Computed values

Q: What does LDA give for Zn3InFeO6 in R3m?
A: The magnetic moment per atom is 0.2 Bohr magnetons per atom.

Task: estimate the PBEsol result for Li4CrFe3O8 in No. 10 ((001) in-plane biaxial strain of -2.4%, no out-of-plane cell relaxation).
Answer: magnetic moment per atom 0.4 Bohr magnetons per atom

Task: estimate the r²SCAN+rVV10 result for C4H10Br2CuN10 in No. 2 (at 2 GPa).
Answer: magnetic moment per atom 0.0 Bohr magnetons per atom

Task: estimate the HSE06 result for K3NiO2 in P42/mnm (-2% biaxial strain in the (110) plane).
Answer: magnetic moment per atom 0.2 Bohr magnetons per atom

Task: estimate the v2-sregTM result for Co3AuAl4 in No. 156.
Answer: magnetic moment per atom 0.5 Bohr magnetons per atom

Q: What does HSE06 give for UAgSi in No. 194?
A: The magnetic moment per atom is 0.9 Bohr magnetons per atom.

Task: estimate the r²SCAN result for La3Co7Pd2 in No. 166.
Answer: magnetic moment per atom 0.7 Bohr magnetons per atom

Q: What does AM05 give for Fe2CoPt2Ni3 in No. 47 (at 16 GPa)?
A: The magnetic moment per atom is 1.3 Bohr magnetons per atom.

Task: estimate the HSE06 result for Sc6MnZnN2 in No. 155.
Answer: magnetic moment per atom 0.5 Bohr magnetons per atom

Q: What does PBEsol give for Ag5Ni3 in No. 38?
A: The magnetic moment per atom is 0.1 Bohr magnetons per atom.

Task: estimate the SOGGA11 result for MnZnF4 in No. 15.
Answer: magnetic moment per atom 0.8 Bohr magnetons per atom

Task: estimate the r²SCAN+D3(BJ)-ATM result for ScAgCu2F8 in I-4 (+3.6% biaxial strain in the (001) plane, other dimensions held).
Answer: magnetic moment per atom 0.2 Bohr magnetons per atom